sodium calcium manganese bromide NaCaMnBr5 (C2/c, no. 15)
functional: HSE
maximum magnitude of the atomic-sphere moment μ(Mn): 4.43 μ_B

CsCoPO4 (P21/c)
functional: HSE
calculated Eg^dir: 4.97 eV